We ran rev-vdW-DF2//r²SCAN+rVV10 on SiH2(NHtBu)2 adsorbed on bare AlN(10-10) (coverage 0.59 per nm², intact) (remark: not checked against measurements; partly dissociated, with a bond stretched by over 18%) and found that its adsorption energy (negative if bound) is -4.16 eV.